{"compound": "Al transport along the Σ11 (113)/[11̄0] symmetric tilt grain boundary in face-centred cubic Rh", "method": "PBEsol", "remark": "the same calculation in r2SCAN missed its lab check", "activation energy including any defect formation (along [1-10]) [eV]": 2.59, "activation energy including any defect formation (along [33-2]) [eV]": 3.45, "activation energy in the easiest direction minus the bulk's [eV]": -1.22, "activation energy in the easiest direction minus the bulk's, plus the segregation energy [eV]": -1.35}
{"compound": "cobalt grain-boundary diffusion along the CSL Σ5 (310)[001] symmetric tilt boundary in face-centred cubic copper", "method": "RPBE", "remark": "the same calculation in r2SCAN missed its lab check", "activation energy including any defect formation (along [001]) [eV]": 0.69, "activation energy including any defect formation (along [1-30]) [eV]": 1.09, "activation energy in the easiest direction minus the bulk's [eV]": -1.16, "activation energy in the easiest direction minus the bulk's, plus the segregation energy [eV]": -1.18}